Calculated properties

We ran AM05 on a (11-20)-oriented ordered AlP$_{0.25}$As$_{0.5}$Sb$_{0.25}$ surface [R3m] (8.2-Å-thick slab) and found that its E$_{vac}$ − E$_{VBM}$ is 5.0 eV.

We ran LDA on a (001)-oriented rutile magnesium fluoride surface (6.0-Å-thick slab) and found that its E$_{vac}$ − E$_{VBM}$ is 8.5 eV.

We ran r²SCAN on a (11-20)-oriented CuPt-ordered InAs$_{0.5}$Sb$_{0.5}$ surface (4.5-Å-thick slab) and found that its E$_{vac}$ − E$_{VBM}$ is 5.1 eV.

When the (001) surface of InAs [Pa-3] (11.1 Å film) is calculated with GGA-PBEsol, the E$_{vac}$ − E$_{VBM}$ is 4.7 eV. When InAs (F-43m) is measured, the ionisation energy is 5.42 eV.

We ran PBE+D3(BJ) on a sheet of Sb2Se2Te [R3m] (1 layer) (remark: doubtful) and found that its E$_{vac}$ − E$_{VBM}$ is 5.4 eV.

When an isolated sheet of Bi$_{2}$MnTe$_{4}$ [R-3m] (1-layer) is calculated with LDA, the E$_{vac}$ − E$_{VBM}$ is 4.9 eV.

When a (110)-oriented zinc-blende mercury sulfide surface (12.5-Å-thick slab) is calculated with vdW-DF-cx, the E$_{vac}$ − E$_{VBM}$ is 5.6 eV. Measurements on HgS (phase not stated) find an ionisation energy of 5.9 eV (photoelectric threshold).

When an isolated sheet of ordered W$_{0.5}$Mo$_{0.5}$Te$_{2}$ [Cm] (layer count 2) is calculated with HSE06@PBE (remark: doubtful), the E$_{vac}$ − E$_{VBM}$ is 4.8 eV.

When a sheet of BN is calculated with HSE, the E$_{vac}$ − E$_{VBM}$ is 6.6 eV.

When a sheet of Sn3S2Se4 is calculated with PBE0@PBE, the E$_{vac}$ − E$_{VBM}$ is 7.0 eV.

When the (11-20) surface of Ga3P2As [P3m1] (5.8 Å film) is calculated with GGA-PBE, the E$_{vac}$ − E$_{VBM}$ is 5.3 eV.

When an isolated sheet of rhombohedral bismuth telluride (layer count 2) is calculated with HSE, the E$_{vac}$ − E$_{VBM}$ is 5.4 eV. In experiments on Bi2Te3 (R-3m), the ionisation energy is 5.3 eV (photoemission threshold).